Computed values

Calculations on VTaInO6 (space group No. 15) with r2SCAN+U yield an electrons per atom (filled shells, In 5s) of 0.5, a band centre from the valence band top (filled shells, In 5s) of -6.40 eV, an electrons per atom (filled shells, In 5p) of 0.7, a band centre from the valence band top (filled shells, In 5p) of -4.98 eV, an electrons per atom (filled shells, Ta 5d) of 2.3 and a band centre from the valence band top (filled shells, Ta 5d) of -4.94 eV.
Calculations on SnGaPt (space group No. 216) with DFT (r2SCAN) yield an electrons per atom (filled shells, Pt 5d) of 9.0, a band centre from the Fermi level (filled shells, Pt 5d) of -3.99 eV, an electrons per atom (filled shells, Ga 4s) of 1.2, a band centre from the Fermi level (filled shells, Ga 4s) of -6.44 eV, an electrons per atom (filled shells, Ga 4p) of 2.0 and a band centre from the Fermi level (filled shells, Ga 4p) of -4.03 eV.
With DFT (r2SCAN), we obtain for Ta2Ca2O6F (space group No. 227) a sunlight absorbed by an opaque piece of 87 %, a daylight through a 10 nm film of 95 % and a mean interband ε2 from 800 to 2500 nm of 2.2.
Calculations on Sc2Pt4AlSi3 (space group P-4m2) with DFT (r2SCAN) yield an energy of formation of -1.1 eV per atom.